Simulation summary

We ran DFT-PBE on N-site P (PN) (site 4 of 4) in TiMoN2 [P3m1] (25% P-doped) and found that its mean density of states in a window of roughly ±0.4 eV centred on E_F is 0.556 states/eV per atom, its total magnetization of the cell is 0.000 μ_B and its maximum local spin moment is 0.000 μ_B. We ran SevenNet-l3i5 (machine-learned potential) on CoPtNi [Imm2] and found that its frequency of the lowest Γ-point optical mode (negative values denote imaginary frequencies) is 133.5 cm⁻¹. We ran DFT-r2SCAN on Hf4N3 [I4/mmm] and found that its mean density of states in a window of roughly ±0.4 eV centred on E_F is 0.425 states/eV per atom. We ran revPBE on the (100) surface of HfIrSi2 [Pmn21] (6.1 Å film) and found that its work function Φ is 4.32 eV. We ran DFT-PBEsol on NbNO(110) surface [I4_1md] (t_film = 5.6 Å) and found that its ionization energy is 6.43 eV. When TiCrSb2 [P-3m1] is calculated with DFT-PBEsol, the C33 is 137.8 GPa, the C44 is 102.0 GPa, the maximum local spin moment is 2.357 μ_B, the ν_H is 0.276, the polycrystalline longitudinal sound velocity is 4.884 km s⁻¹ and the polycrystalline shear wave velocity is 2.719 km s⁻¹. When a sheet of InGaSe2 [P-3m1] (1 layer) is calculated with HSE06@PBE, the calculated smallest direct gap is 2.425 eV. We ran DFT-PBE on Zn-site Ga (GaZn) (site 2 of 3) in 9R-zinc sulfide (8.33% Ga-doped) and found that its unit cell dimension a is 3.866 Å, its unit-cell edge length c is 28.51 Å, its avg. dopant–NN distance (4 neighbors) is 2.454 Å and its volumetric strain based on volume per atom is 1.829 %. We ran RPBE on Ta3NbN4 [C2] (remark: doubtful) and found that its conduction-band effective mass is 0.48 mₑ. When the (100) facet of HfZrO4 (HZO) [P2_1] (t_film = 10.2 Å) is calculated with DFT-r2SCAN, the EA is 3.50 eV. When InGaS2(100) surface [Pmn2_1] (t_film = 5.7 Å) is calculated with DFT-PBEsol, the distance between the top and bottom atomic planes of the slab is 4.356 Å. When the (100) surface of TiTaAl4 [P2/m] (18.1 Å film) is calculated with DFT-r2SCAN (remark: doubtful: it includes the strain energy of another functional's geometry), the E_surf is 1.85 J/m².